Simulation summary

| crystal | case | functional | remark | result |
|---|---|---|---|---|
| F/Si(100) at a coverage of 13.5 atoms/nm² (starting from the clean p(2×2) buckled-dimer surface) | one impact of a neutral 25 eV Ne atom, incident along the normal, on a line that passes 0.72 Å from F 1.0 Å above the top and 1.81 Å from Si 0.2 Å below the top, slab at 0 K, depths below the host's highest atom, negative above it | r2SCAN molecular dynamics | one trajectory, not a mean | potential energy change at 0.8 fs 0.01 eV; potential energy change at 5 fs 0.17 eV; potential energy change at 9.3 fs 2.62 eV; potential energy change at 13.2 fs 9.45 eV; potential energy change at 14.4 fs 9.31 eV; potential energy change at 20.9 fs 5.18 eV |
| β-Si3N4(0001) with 6.0 Si-H and 6.0 NH per nm² | one impact of a neutral 25 eV Ar atom, incident along the normal, on a line that passes 0.10 Å from H 0.6 Å above the top and 0.53 Å from N 0.2 Å below the top, slab at 0 K, depths below the host's highest atom, negative above it | r2SCAN molecular dynamics | one trajectory, not a mean | potential energy change at 210.8 fs 5.69 eV; potential energy change at 251 fs 4.06 eV |
| initially adsorbate-free Al(110) slab with Cl added at an areal density of 8.9 nm⁻² | recoil ejection of AlCl2 from the surface, kick along the outward normal to the group AlCl2 as a whole, which has 2 Al-Cl bonds to the surface and whose Al lies 1.66 Å below the highest atom, 0.90 nm² cell at 0 K, one trajectory after a recoil of 3.123 eV | r2SCAN molecular dynamics | may be off, as the trajectory didn't conserve energy well | potential energy change at 22.67 fs 0.42 eV; potential energy change at 45.73 fs 1.02 eV; potential energy change at 80.79 fs 1.05 eV; potential energy change at 131.44 fs 1.22 eV; potential energy change at 174.29 fs 1.34 eV; potential energy change at 213.25 fs 1.31 eV |
| rearranged form of amorphous SiO2 with free OH, then modified (added HF: 5.5 per nm²) | recoil ejection of SiF2(OH) from the surface, kick along the outward normal to the group SiF2(OH) as a whole, which has 1 Si-O bond to the surface and whose Si lies 1.40 Å below the highest atom, 1.45 nm² cell at 0 K, one trajectory after a recoil of 14.24 eV | r2SCAN molecular dynamics | a learned potential made the glass | potential energy change at 127.3 fs 8.77 eV; potential energy change at 164.8 fs 10.24 eV; potential energy change at 204.96 fs 10.09 eV |